Simulation summary

- an O vacancy near the interface of amorphous La2O3 on amorphous SiO2, 2.9 Å into the amorphous La2O3 from interface 2, at a site bonded to 4 La: HSE (remark: one site in one model) net spin moment of the cell at charge +2 0.00 μB, shortest La-La distance across the vacancy in charge state +2 3.86 Å